Calculated properties

* wurtzite GaN (0001) film sandwiched between short-circuited IrO₂-terminated SrIrO₃(001) electrodes, 8 cation planes thick, cubic perovskite SrIrO3 strained to fit the film, single domain, at the interface that the polarization points away from: r2SCAN+rVV10 (remark: not checked against measurements; an electrode reconstructed; an interface reacted) areal density of N(film)–Sr(electrode) contacts 1.3 per nm², minimum N(film)–Sr(electrode) interatomic distance d_min 3.01 Å, average contact length d_avg from nitrogen in the film to strontium in the electrode 3.01 Å